Computed values

We ran G0W0@ωB97X-D3(BJ)//ωB97X-D3(BJ) on gaseous CoF(iPr-amd) (name: (N,N'-diisopropylacetamidinato)fluorocobalt) (remark: not checked against measurements) and found that its binding energy of occupied level 25 (counted from the highest, with levels of like energy grouped) is 13.6 eV, its binding energy of occupied level 26 (counted from the highest, with levels of like energy grouped) is 13.7 eV, its binding energy of occupied level 27 (counted from the highest, with levels of like energy grouped) is 13.8 eV, its binding energy of occupied level 28 (counted from the highest, with levels of like energy grouped) is 13.9 eV, its binding energy of occupied level 29 (counted from the highest, with levels of like energy grouped) is 13.9 eV and its binding energy of occupied level 30 (counted from the highest, with levels of like energy grouped) is 14.3 eV.

We ran G0W0@ωB97X-D3(BJ)//ωB97X-D3(BJ) on gaseous Ru(NH2)(hfac)(CO)2 (name: amidodicarbonyl(hexafluoroacetylacetonato)ruthenium) (remark: not checked against measurements) and found that its binding energy of occupied level 25 (counted from the highest, with levels of like energy grouped) is 21.1 eV, its binding energy of occupied level 26 (counted from the highest, with levels of like energy grouped) is 22.2 eV, its binding energy of occupied level 27 (counted from the highest, with levels of like energy grouped) is 23.9 eV, its binding energy of occupied level 28 (counted from the highest, with levels of like energy grouped) is 24.7 eV, its binding energy of occupied level 29 (counted from the highest, with levels of like energy grouped) is 25.7 eV and its binding energy of occupied level 30 (counted from the highest, with levels of like energy grouped) is 26.0 eV.

We ran G0W0@ωB97X-D3(BJ)//ωB97X-D3(BJ) on gaseous Ru(CO)(tBu-dad) (name: carbonyl(1,4-di-tert-butyl-1,4-diazabutadiene)ruthenium) (remark: not checked against measurements; a ground state's spin is unsure) and found that its binding energy of occupied level 25 (counted from the highest, with levels of like energy grouped) is 18.2 eV, its binding energy of occupied level 26 (counted from the highest, with levels of like energy grouped) is 19.1 eV, its binding energy of occupied level 27 (counted from the highest, with levels of like energy grouped) is 21.4 eV, its binding energy of occupied level 28 (counted from the highest, with levels of like energy grouped) is 22.5 eV, its binding energy of occupied level 29 (counted from the highest, with levels of like energy grouped) is 24.2 eV and its binding energy of occupied level 30 (counted from the highest, with levels of like energy grouped) is 25.3 eV.

We ran G0W0@ωB97X-D3(BJ)//ωB97X-D3(BJ) on gaseous Zr(MeCp)2(OMe) (name: methoxobis(methylcyclopentadienyl)zirconium) (remark: not checked against measurements) and found that its binding energy of occupied level 25 (counted from the highest, with levels of like energy grouped) is 34.7 eV and its binding energy of occupied level 26 (counted from the highest, with levels of like energy grouped) is 35.5 eV.

When gaseous Y(iPr-fmd)2 (name: bis(N,N'-diisopropylformamidinato)yttrium) is calculated with G0W0@ωB97X-D3(BJ)//ωB97X-D3(BJ) (remark: not checked against measurements), the binding energy of occupied level 25 (counted from the highest, with levels of like energy grouped) is 24.8 eV, the binding energy of occupied level 26 (counted from the highest, with levels of like energy grouped) is 26.8 eV, the binding energy of occupied level 27 (counted from the highest, with levels of like energy grouped) is 28.5 eV, the binding energy of occupied level 28 (counted from the highest, with levels of like energy grouped) is 31.2 eV and the binding energy of occupied level 29 (counted from the highest, with levels of like energy grouped) is 31.6 eV.

We ran G0W0@ωB97X-D3(BJ)//ωB97X-D3(BJ) on gaseous Co(C2Me2)(CO)2(NO) (name: (2-butyne)dicarbonyl(nitrosyl)cobalt) (remark: not checked against measurements; spin-contaminated) and found that its binding energy of occupied level 25 (counted from the highest, with levels of like energy grouped) is 16.7 eV, its binding energy of occupied level 26 (counted from the highest, with levels of like energy grouped) is 16.8 eV, its binding energy of occupied level 27 (counted from the highest, with levels of like energy grouped) is 18.9 eV, its binding energy of occupied level 28 (counted from the highest, with levels of like energy grouped) is 19.1 eV, its binding energy of occupied level 29 (counted from the highest, with levels of like energy grouped) is 20.2 eV and its binding energy of occupied level 30 (counted from the highest, with levels of like energy grouped) is 21.8 eV.

When gaseous Ru(EtCp)Et(CO)2 (name: dicarbonyl(ethyl)(ethylcyclopentadienyl)ruthenium) is calculated with G0W0@ωB97X-D3(BJ)//ωB97X-D3(BJ) (remark: not checked against measurements), the binding energy of occupied level 25 (counted from the highest, with levels of like energy grouped) is 22.9 eV, the binding energy of occupied level 26 (counted from the highest, with levels of like energy grouped) is 23.2 eV, the binding energy of occupied level 27 (counted from the highest, with levels of like energy grouped) is 25.0 eV, the binding energy of occupied level 28 (counted from the highest, with levels of like energy grouped) is 27.4 eV and the binding energy of occupied level 29 (counted from the highest, with levels of like energy grouped) is 34.0 eV.

We ran G0W0@ωB97X-D3(BJ)//ωB97X-D3(BJ) on gaseous nacnac (name: the neutral radical of the N,N'-dimethyl-2,4-pentanediiminato ligand) (remark: not checked against measurements) and found that its binding energy of occupied level 25 (counted from the highest, with levels of like energy grouped) is 24.5 eV, its binding energy of occupied level 26 (counted from the highest, with levels of like energy grouped) is 28.0 eV and its binding energy of occupied level 27 (counted from the highest, with levels of like energy grouped) is 28.3 eV.

When gaseous RhCp(PMe3) (name: (cyclopentadienyl)(trimethylphosphine)rhodium) is calculated with G0W0@ωB97X-D3(BJ)//ωB97X-D3(BJ) (remark: not checked against measurements; a ground state's spin is unsure), the binding energy of occupied level 25 (counted from the highest, with levels of like energy grouped) is 17.9 eV, the binding energy of occupied level 26 (counted from the highest, with levels of like energy grouped) is 21.9 eV, the binding energy of occupied level 27 (counted from the highest, with levels of like energy grouped) is 22.6 eV, the binding energy of occupied level 28 (counted from the highest, with levels of like energy grouped) is 24.4 eV and the binding energy of occupied level 29 (counted from the highest, with levels of like energy grouped) is 26.3 eV.